Computed values

r²SCAN run on Cd5S2SeTe2 [R3m] finished: computed energy gap = 0.4 eV
LDA run on orthorhombic AgAl [Cmcm], using the AgSn cell parameters finished: computed energy gap = 0.0 eV
r²SCAN run on TlMnF6 [R-3], on the lattice of TlCoF6 finished: computed energy gap = 0.0 eV
r2SCAN+D3(BJ) run on rhombohedral ZrOHI [R-3m], at 2 GPa finished: computed energy gap = 2.4 eV